First-principles data

1. hexagonal DyMgIn (P-62m, hexagonal): r²SCAN nearest neighbours (Mg–In) 2.91 Å, nearest neighbours (Dy–In) 3.22 Å
2. tetragonal BaPtAgSn2 (P4/nmm, tetragonal): r²SCAN nearest neighbours (Pt–Sn) 2.69 Å, nearest neighbours (Ag–Sn) 2.85 Å, nearest neighbours (Ba–Sn) 3.61 Å
3. rhombohedral MnIn2SnO6 (R-3, rhombohedral): r2SCAN+U nearest neighbours (Sn–O) 2.09 Å, nearest neighbours (In–O) 2.11 Å, nearest neighbours (Mn–O) 2.21 Å
4. orthorhombic Li2AgGeF8 (Cmmm, orthorhombic): r²SCAN nearest neighbours (Ge–F) 1.79 Å, nearest neighbours (Li–F) 2.01 Å, nearest neighbours (Ag–F) 2.02 Å
5. orthorhombic NbVW (Cmme, orthorhombic): r²SCAN nearest neighbours (V–V) 2.51 Å, nearest neighbours (V–W) 2.62 Å, nearest neighbours (Nb–Nb) 2.74 Å
6. tetragonal MoFeNiPt (I-4m2, tetragonal): r²SCAN nearest neighbours (Mo–Fe) 2.60 Å, nearest neighbours (Ni–Pt) 2.60 Å
7. YSc2Au4Zn (R-3m): r²SCAN nearest neighbours (Au–Zn) 2.69 Å, nearest neighbours (Sc–Au) 2.79 Å, nearest neighbours (Y–Au) 3.05 Å
8. orthorhombic LaBiSb (Cmcm, orthorhombic): r2SCAN+rVV10 nearest neighbours (Sb–Sb) 3.24 Å, nearest neighbours (Bi–Bi) 3.27 Å, nearest neighbours (La–Bi) 3.32 Å